DFT results

[r2SCAN+rVV10] RbF·2H₂O in Ama2: enthalpy of formation = -1.5 eV atom⁻¹
[r2SCAN+U] U2O5 in C2/m: enthalpy of formation = -3.4 eV atom⁻¹
[r2SCAN+U] Cu3 F14 Ti2 in P1̄: enthalpy of formation = -2.7 eV atom⁻¹
[r²SCAN] Nb2 O6 Sr1 Ta2 in P4/mmm: enthalpy of formation = -2.7 eV atom⁻¹
[GGA-PBE] Ba1 Ir1 Si1 in P4/nmm: enthalpy of formation = -0.7 eV atom⁻¹
[r2SCAN+rVV10] Au1 Br6 Cs2 Cu1 in I4/mmm: enthalpy of formation = -1.1 eV atom⁻¹
[GGA-PBE] B1 Fe1 Ho1 S1 in P4/nmm, spin-paired calculation: enthalpy of formation = -1.0 eV atom⁻¹
[r2SCAN+rVV10] tin monosulfide in R3̄m: enthalpy of formation = -0.4 eV atom⁻¹ [lab value: SnS (Pnma): formation enthalpy -100 kJ/mol (298 K)]
[r²SCAN] Au1 N2 Ti5 in Cmmm: enthalpy of formation = -1.2 eV atom⁻¹
[r²SCAN] Co2 In1 Se2 in I4/mmm: enthalpy of formation = -0.2 eV atom⁻¹
[r2SCAN+rVV10] Sr(ClO4)2 in Fddd: enthalpy of formation = -0.8 eV atom⁻¹ [lab value: Sr(ClO4)2 (phase not stated): formation enthalpy -762.69 kJ/mol (298 K)]
[GGA-PBE] RbCuS in P63/mmc: enthalpy of formation = -0.7 eV atom⁻¹
[r²SCAN] Al4 Co1 Sc1 Si1 in P4/mmm: enthalpy of formation = -0.4 eV atom⁻¹
[r2SCAN+rVV10] I6 Na2 Se1 in R3̄: enthalpy of formation = -0.6 eV atom⁻¹
[r²SCAN] Ar1 F6 Pd1 Tl2 in I4/mmm: enthalpy of formation = -1.6 eV atom⁻¹
[r²SCAN] La2 Mg1 Ni1 O6 in R3̄: enthalpy of formation = -2.8 eV atom⁻¹